DFT results

Within r2SCAN, Heusler AlCrFe2 is found to have a theoretical density of 6.57 g cm⁻³, a formation energy with respect to competing phases of 178 meV/atom, an atomisation energy per atom of 4.10 eV atom⁻¹ and a Fermi-level density of states of 0.60 per eV per atom.
monoclinic GaZnAgTe3 (Cm, monoclinic) was studied in r2SCAN, where its theoretical density equals 5.77 g cm⁻³, its formation energy with respect to competing phases equals 16 meV/atom and its atomisation energy per atom equals 2.73 eV atom⁻¹.